Simulation summary

Formula; Space group; Functional; La quadrupolar coupling magnitude [MHz]; Highest La NQR frequency [MHz]; V_zz(Ge) [×10²¹ V/m²]; η of the EFG at Ge; Ge quadrupolar coupling magnitude [MHz]; Highest Ge NQR frequency [MHz]
GeLaSr; Pnma; r²SCAN; 46.4; 9.78; 3.69; 0.49; 17.5; 2.85